According to rMS-RPBEl, Cs₃AgAuCl₂Br₃ (I4mm, tetragonal) has a calculated VBM–CBM gap of 1.70 eV. At the HISS level, Ti₃Si₅C₈ (P3m1, trigonal) shows a calculated VBM–CBM gap of 1.73 eV. At the hybrid DFT (HSE06) level, Zn3PdCu4 (Im-3m) shows a calculated VBM–CBM gap of 0.00 eV. According to N12-SX, NaTlSe₂ (R3̄m, rhombohedral) (lattice parameters set to NaTlS₂ values) has a calculated VBM–CBM gap of 0.62 eV. According to PBEsol0, Sn₂Pt₂S₆TeSe (Cm, monoclinic) has a calculated VBM–CBM gap of 1.92 eV. According to HSE06+D3(BJ), BiAsTe₃ (Cm, monoclinic) has a calculated VBM–CBM gap of 0.52 eV. At the hybrid DFT (HSE06) level, Ca₂MgPd₂ (Immm, orthorhombic) (+2.4% equibiaxial strain in (001)) shows a calculated VBM–CBM gap of 0.00 eV. At the r²SCAN0+SOC level, ZnSn₃O₄ (Pmm2, orthorhombic) shows a calculated VBM–CBM gap of 1.66 eV.